compound  system  functional  remark  result
gaseous RuOCl  name: chlorooxoruthenium  ωB97X-D3(BJ)  a ground state's spin is unsure  ω_1 (harmonic, 3 modes in ascending order) 146 cm⁻¹; ω_2 (harmonic, 3 modes in ascending order) 406 cm⁻¹; ω_3 (harmonic, 3 modes in ascending order) 1024 cm⁻¹
CuInP₂S₆-structured CuInP₂S₆ in the monolayer limit  relaxed from a polar start, dipole pointing up  r2SCAN meta-GGA  not checked against measurements; another form is lower than the polar one  E_VBM − E_vac (top side) -6.008 eV; CBM vs. vacuum (top surface) -3.954 eV
reaction H2* → 2 H* on Al-terminated RuAl(100) precovered with 1.9 tmm per nm²  1.07 nm² cell, tmm: trimethylenemethane  r2SCAN+rVV10//rev-vdW-DF2  not checked against measurements  surface reaction energy ΔE, each adsorbate in its own cell -0.16 eV
one Ru interstitial in porous carbon-doped oxide (SiCOH) with a methyl-to-Si ratio of 2/3  charge state -1, averaged over the lowest-energy site in each cell  r2SCAN meta-GGA  the glass is a bond-switching model  Bader charge on the Ru atom -0.03 e; net spin magnetization 1 μB